Compound & Symmetry & Functional & Theoretical energy band gap [eV] \\
\hline
YBaSb & P4/nmm, tetragonal & DFT-HSE06 & 0.0 \\